{"compound": "α-cristobalite SiO₂(101) slab bearing 4.9 single silanols (≡Si-OH) per square nanometer of surface", "system": "band of the bend of OH bonded to Si (mixed with the Si-O stretch of OH bonded to Si; 2 modes per cell) at the reacting site after the step O-H* + Si(nPr)Cl3 → O-SiCl3* + C3H8, cell area 1.6 nm²", "method": "r2SCAN+rVV10", "remark": "such values missed their lab check in r2SCAN+rVV10; the product may have lower forms", "harmonic vibrational frequency (intensity-weighted average) [1/cm]": 868}